Computed values

HSE06 predicts that Al on Ti's site next to a vacancy of O in anatase TiO2 (I41/amd) (charge +2, spin 1/2, about C1 symmetry, nucleus: Ti with 6 O at 1.86 to 2.05 Å, 2.05 Å from the atom with the most spin) (remark: the defect's images may have set the spin's place) has an A$_{iso}$(⁴⁷Ti) of 3.49 MHz, an axial component of the ⁴⁷Ti hyperfine tensor, (A∥ − a$_{iso}$)/2 of -0.22 MHz, a C$_{Q}$(⁴⁷Ti) of 18.4 MHz, a quadrupole asymmetry parameter of 0.53, a Voronoi atomic spin population ρ of -0.026 electrons and a local s-channel spin population (PAW-sphere projection) of -0.001 electrons.

PBEsol on HSE06 geometries predicts that the Ti$_{i}$ defect in 4H-SiC (4H polytype, charge +1, spin 3/2, about C3v symmetry, nucleus: Ti with 6 C at 2.12 to 2.34 Å and 6 Si at 2.22 to 2.47 Å, part of the defect and with the most spin) (remark: transition-metal guests' couplings missed their lab check; much of the isotropic part may be the PAW potential's error; the orbital term is left out, and may be large) has an A$_{iso}$(⁴⁷Ti) of 13.2 MHz.